Simulation summary

We ran DFT-r2SCAN on the (101̄0) surface of trigonal MgSr₂S₃ (space group P3̄m1) (film 7.0 angstroms in thickness) and found that its EA is 2.3 eV.

We ran HLE16 on the (101̄0) surface of trigonal NaKCsP (space group P3̄m1) (film 9.0 angstroms in thickness) and found that its EA is 1.4 eV.

When the (11-20) surface of Cd3ZnS3Te (space group P3m1) (10.3 Å film) is calculated with DFT-PBEsol, the EA is 4.1 eV.

When the (010) surface of Cu2GeSe3 (space group Cmc21) (10.1 Å film) is calculated with HISS, the EA is 4.2 eV.